A two-dimensional structure of gallium mononitride was studied in DFT-PBE, where its calculated minimum direct band gap equals 2.470 eV.
Within HSE06@PBE, K3TaNb2O9 (space group Cm) is found to have a calculated minimum direct band gap of 4.189 eV.
Within DFT (LDA), ScYAl2O6 (space group P-3m1) (-3% biaxial strain in the (0001) plane) is found to have a calculated minimum direct band gap of 4.188 eV.
Ti2N2O (space group No. 36) was studied in LDA+U, where its calculated minimum direct band gap equals 2.233 eV.